Simulation summary

- a shorted capacitor of polar (Pca21) HfO2 (111) between N-ended VN(111) electrodes, 6 cation planes thick, rock-salt VN strained to fit the film, abrupt single-domain model, polarization counted from cubic fluorite, at the interface that the polarization points away from: r2SCAN+rVV10 (remark: not checked against measurements; the electrode is strained by up to 7.3%; an electrode reconstructed) areal density of contacts from the film's Hf to the electrode's V 11.1 per nm², shortest length of contacts from the film's Hf to the electrode's V 2.99 Å, mean length of contacts from the film's Hf to the electrode's V 3.45 Å